Computed values

orthorhombic TaBaRbS4 (#62), (101) surface, 2 S termination above Rb, from the bulk band edges; HSE06; electron affinity χ 2.32 eV
phase III KNO3, (11-20) surface, O termination above KNO, from the bulk band edges; r2SCAN; electron affinity χ 2.91 eV